## LaY2B6 [P6/mmm]
DFT (r2SCAN) results
volume per atom: 12.7 Å^3/atom